{"compound": "TiZr₂I₆", "space_group": "P3̄m1", "method": "r2SCAN+rVV10", "magnetic moment per atom [μB/atom]": 0.00}
{"compound": "BaSrTcO4", "space_group": "P4/nmm", "method": "r2SCAN+rVV10", "magnetic moment per atom [μB/atom]": 0.00}
{"compound": "V₂Cr₃NaS₈", "space_group": "Cm", "method": "DFT (r2SCAN)", "magnetic moment per atom [μB/atom]": 0.50}
{"compound": "OsTh₅As₄", "space_group": "P4/nmm", "method": "DFT (r2SCAN)", "magnetic moment per atom [μB/atom]": 0.00}